Re₄S₃Se₃Te₂ [P3m1], in the W₄S₃Se₃Te₂ lattice by rev-vdW-DF2 -> net magnetic moment μ 0.04 μB/atom
GeSi₂O₆ [C2] by DFT-LDA -> a 8.520 Å, cell parameter along the b axis 4.849 Å, cell parameter along the c axis 5.449 Å, mass density 3.316 g/cm3, average nearest-neighbour interatomic distance 1.631 Å, conventional unit-cell parameter β 90.62 degrees
TiBiKO₄ [P4/nmm] by AM05 -> conduction-band effective mass 0.82 m0
FeInCoO₄ [Imma] by PBE+U -> max. atomic spin moment ms 4.280 Bohr magnetons
ordered Si₂.₅Ge₀.₅C₂ [Imm2], -2% strain applied along the [010] axis by r2SCAN meta-GGA -> longest Si bond length in the first coordination shell 1.934 Å, strain averaged over the two transverse directions 0.445 %
VCu₃Se₄ [P4̄3m] by PBE0 -> theoretical minimum direct energy gap 2.854 eV
Al₂Ga₆TeSe₇ [P3m1], biaxially strained by -0.5% in the (101̄0) plane by DFT-LDA -> theoretical minimum direct energy gap 0.449 eV
T′-CuLa₂O₄ by WC (remark: doubtful) -> DOS within ~0.2 eV of EF 0.126 states/eV per atom
Ga₄Mo [Immm], at 2 GPa by GGA-PBEsol -> a 3.821 Å, cell parameter along the b axis 5.880 Å, cell parameter along the c axis 7.372 Å, mass density 7.516 g/cm3, average nearest-neighbour interatomic distance 2.429 Å
PbMgS₂ [R3m] by WC (remark: doubtful: the cell is unstable against strain in DFT) -> stiffness matrix element C11 44.13 GPa, stiffness matrix element C12 39.26 GPa, stiffness matrix element C13 31.58 GPa, stiffness matrix element C33 73.56 GPa, stiffness matrix element C44 -24.93 GPa
MnLiAs₂O₇ [C2] by r2SCAN meta-GGA -> net magnetic moment μ 0.00 μB/atom
Cd₂Pb₂SeTe₃ [Pmmm] by MACE-MPA-0 (machine-learned potential) -> ΔEf -0.38 eV per atom
Ga₂InBiO₆ [R3], +3.6% shear deformation between [11̄00] and [0001] by PBE0@PBE -> theoretical electronic band gap 3.65 eV
SnBaSTe [Pmm2] by GGA-PBEsol -> average volume per atom 33.2 Å³ per atom
galena (PbS) [Fm-3m] by GGA-PBEsol -> ΔEf -0.55 eV per atom; vs expt.: formation enthalpy = -23.5 kcal/mol (298 K)
GeSi3 [P-4m2] by GGA-PBEsol -> average volume per atom 20.8 Å³ per atom
NbTaCN [Pmm2], +1% strain applied along the [010] axis by GGA-PBE -> longest N bond length in the first coordination shell 2.277 Å, strain averaged over the two transverse directions -0.152 %
Ta₂ZrC₃ [P3̄m1], +0.8% strain applied along the [0001] axis by optB88-vdW -> average volume per atom 11.8 Å³ per atom
SnO, sheet, uniaxial Δa/a0 = +3% at fixed transverse dimensions, with a the shortest lattice vector by GGA-PBEsol -> electron affinity χ 2.57 eV
Li4SrP2 [R-3m] by MACE-MPA-0 (machine-learned potential) -> average volume per atom 17.9 Å³ per atom
CoAl₃ [Pm3̄m] by GGA-PBEsol (remark: without LO-TO splitting) -> highest Γ-point phonon frequency 409 cm-1
AgLuH₂F₂ [R3m] by PBE0@PBE -> theoretical minimum direct energy gap 4.916 eV
CrLiCsO₄ [F4̄3m] by PBE+U (remark: doubtful) -> mh* (harmonic average over directions) 2.886 m0
ordered HgSe₀.₂Te₀.₈ [I4̄] by GGA-PBE -> ΔEf -0.26 eV per atom
IrSi [Pm-3m] by r2SCAN meta-GGA -> DOS within ~0.2 eV of EF 1.096 states/eV per atom, mean magnitude of the group velocity on the Fermi surface 3.574 10⁵ m/s
Zr₂GeSiO₈ [I4̄], biaxially strained by +2% in the (100) plane by GGA-PBE -> mh* (harmonic average over directions) 1.488 m0, elastic strain energy 7.774 meV/atom, mean in-plane stress (negative in compression) 6.052 GPa
Ga₆Se₅S, sheet by SCAN (remark: doubtful) -> electron affinity χ 3.71 eV
AlB₅N₆ [Amm2], at 6 GPa by GFN1-xTB (tight binding) (remark: doubtful) -> mh* (harmonic average over directions) 1.799 m0
PbCdO₂ [P4mm] by DFT-LDA (remark: doubtful) -> mh* (harmonic average over directions) 0.640 m0
Sn₃Ni₁₄Gd₂ [R3m] by PBE+U -> ΔEf -0.26 eV per atom
PbHfO2S [P4/mmm], at 7.5 GPa by GGA-PBEsol -> a 4.041 Å, cell parameter along the c axis 4.978 Å, mass density 9.187 g/cm3, average nearest-neighbour interatomic distance 2.282 Å, shortest bond length from O to its first coordination sphere 2.021 Å, longest O bond length in the first coordination shell 2.021 Å
Ge₂SbAlTe₅ [P3m1] by HSE06 hybrid DFT -> theoretical electronic band gap 0.30 eV